DFT results

## RbLiGeF₆ [P312]
r2SCAN results
cell volume per atom: 15.4 A^3/atom